First-principles data

Crystal & Space group & System & Method & Result \\
\hline
Sr2IrO3 & Immm & (100) surface, 5.5 Å film & vdW-DF-cx & surface energy 1.79 J/m² \\
tetragonal V$_3$Mo$_2$Rh (101) & P4/mmm & 8.6 Å thick film & r2SCAN meta-GGA & density of states within about 0.2 eV of the Fermi level 0.945 states/eV per atom \\
rhombohedral KNa$_2$LaCl$_6$ & R3 & substitutional Pb on the Na site (site 1 of 2), substitution level 1/6 & PBE0 & calculated widest gap near the Fermi level 3.356 eV; calculated gap between filled and empty levels 2.499 eV; net spin moment of the cell 1 μB; largest spin moment on one atom 0.316 μB \\
monoclinic CuCdAlS$_3$ (010) & Cm & 3.8 Å thick film & BEEF-vdW & ionization energy 5.59 eV \\